Computed values

compound  symmetry  experimental value  method  remark  enthalpy of formation [eV per atom]
NiPTa  P-6m2  -  PET-OMat-S (machine-learned potential)  -  -0.67
BaLaIn4  P6/mmm  -  HSE06  doubtful: it relaxed to a cell whose proportions differ from the given one's by over 8%  -0.56
Au2GeTe4Zn  I-4  -  r²SCAN  -  -0.16
Mg2PdPt  Cmmm  -  r²SCAN+SOC  -  -0.80
Sc2InYN4  Cmmm  -  r²SCAN+SOC  doubtful: it includes the strain energy of another functional's geometry  -1.50
GdVO4  I41/amd  -  SOGGA  -  -3.03
As4Ge2HgMg  I-4  -  HSE06  -  -0.20
B2CuFe  Imm2  -  LDA  -  0.13
Al3GaP3Sb  Pmm2  -  AM05  -  -0.34
CdPbSe4Sn2  C2/m  -  r²SCAN  -  -0.53
AuCs4P2Rb  R-3m  -  PBEsol  -  -0.33
TiRu2Al3  P4/mmm  -  OFR2  -  -0.57
AuSc2Si2Zn  P-6m2  -  HSE06  doubtful: it relaxed to a cell whose proportions differ from the given one's by over 8%  -0.62
PbSnSeTe  C2/m  -  PBEsol  -  -0.40
Ag4Au  Immm  -  HSE06  -  -0.03
CuLaLu2  P4mm  -  HSE06  -  -0.06
Hf2Pt2SbTl  I-42d  -  r²SCAN  -  -0.89
In4Al3P6As  R3m  -  LDA  -  -0.36
AlAu6Ta  P4/mmm  -  r²SCAN+D3(BJ)  -  -0.01
Mg3S2Se  Cc  -  PBEsol  -  -1.35
Sr2ZnS2F2  P-4m2  -  SevenNet-l3i5 (machine-learned potential)  -  -2.50
GaInSe2  Pmn21  -  PBEsol  -  -0.46
AsInNi  P4/nmm  -  HSE06  -  -0.17
silicon(IV) oxide  I4/m  SiO2 (alpha quartz, P3121): formation enthalpy = -910.94 kJ/mol  HSE06  doubtful: it includes the strain energy of another functional's geometry  -2.71
transjordanite (dinickel phosphide)  -  formation enthalpy = -44 kcal/mol (298 K)  r²SCAN  -  -0.49
beta-divanadium nitride  P-31m  formation enthalpy = -264.5 kJ/mol (298 K)  LDA  doubtful: it includes the strain energy of another functional's geometry  -1.27
AgCd2Sn  F-43m  -  r²SCAN  -  0.17
CaSrAgGa  F-43m  -  MS2  -  -0.25
Ga3In2N5  R3m  -  PBEsol  -  -0.27
Hf4PdPt  P4/mmm  -  LDA  -  -0.66
MgHgTh2N4  Pmm2  -  HSE06  -  -0.90
S6SeSn4Te  P1  -  optB88-vdW  doubtful: it includes the strain energy of another functional's geometry  -0.43